Simulation summary

When CdFe4P4S (I4/mmm) is calculated with DFT-r2SCAN, the magnetic moment is 0.85 μB/atom. When CuMnSb (I-4m2) (+1% (100) biaxial strain) is calculated with rev-vdW-DF2, the magnetic moment is 0.00 μB/atom. We ran PW91 on O8Ti3W (C222) (-1.5% (010) biaxial strain) and found that its magnetic moment is 0.13 μB/atom. When Br4LiV (I41md) is calculated with DFT-r2SCAN, the magnetic moment is 0.33 μB/atom. We ran DFT (LDA) on MnSnTi2O6 (R3) and found that its magnetic moment is 0.50 μB/atom. We ran DFT-PBEsol on B2Co2FeNi (Cm) and found that its magnetic moment is 0.60 μB/atom. We ran DFT-PBE on Hf2NbO8Ti (P-42m) ([001] axis strained by +1.6%, remaining dimensions unchanged) and found that its magnetic moment is 0.08 μB/atom. When CoFe2Ir3Pt2 (Pmm2) is calculated with DFT-r2SCAN, the magnetic moment is 1.13 μB/atom. We ran DFT-PBE on alpha-O4TeV (uniaxial [100] strain of +3%) and found that its magnetic moment is 0.17 μB/atom. We ran DFT (LDA) on a freestanding sheet of vanadium(III) oxybromide (+1.5% equibiaxial in-plane strain) and found that its magnetic moment is 0.66 μB/atom. When Ti3Co5 (Im-3m) is calculated with PW91, the magnetic moment is 0.33 μB/atom. When CuO6Pb2Te (I4/m) is calculated with r2SCAN+rVV10, the magnetic moment is 0.10 μB/atom.